amorphous SiO2 with 4.1 OH per nm², reaction O-H* + TiI4 → O-TiI3* + HI, 1.45 nm² cell, gas at 10 Pa; transition-state theory on rev-vdW-DF2//r2SCAN+rVV10 (remark: this method missed its lab check on sticking probabilities; a lower path may exist; one patch of a glass that a learned potential made; the slab has a lower form); log10 of the site-normalised net rate (s⁻¹) at 150 °C, parallel reactions not considered: 1.5; log10 of the site-normalised net rate (s⁻¹) at 250 °C, parallel reactions not considered: 0.8; log10 of the site-normalised net rate (s⁻¹) at 350 °C, parallel reactions not considered: 0.3; log10 of the site-normalised net rate (s⁻¹) at 450 °C, parallel reactions not considered: 0.0